First-principles data

## interfacial Mo in the Rh(111)/two-layer graphene coincidence supercell, most compressed Rh lattice site, one substitutional solute per 0.81 nm² of interface, 13:16 surface-cell coincidence, 13.9° rotation between lattices, graphene strain -1.6% / -1.6%
r2SCAN+rVV10 results
remark: not checked against measurements; an idealized interface, with no sites tried inside the graphene
segregation energy ΔE_seg from a bulk Rh substitutional site (negative if bound): -0.37 eV

## Pt-doped Rh Σ5 (210)[001] symmetric tilt grain boundary (fcc), Rh substitutional site, 1.8 Å off the boundary plane, 1 solute/0.81 nm²
DFT-r2SCAN results
remark: this method missed its lab check
segregation energy ΔE_seg from a bulk Rh substitutional site (negative if bound): -0.12 eV